| Compound | Symmetry | Functional | Largest lasting moment of a d shell in the paramagnet [μB] | Largest instantaneous moment of a d shell [μB] |
|---|---|---|---|---|
| Fe5Al3 | Cmmm | PBEsol+DMFT | 2.068 | 2.443 |